CdO3Zr (R3c) was studied in r2SCAN+rVV10 with PBEsol's Born charges and ε∞ (remark: not checked against measurements), where its static relative permittivity (at 0 K) equals 27.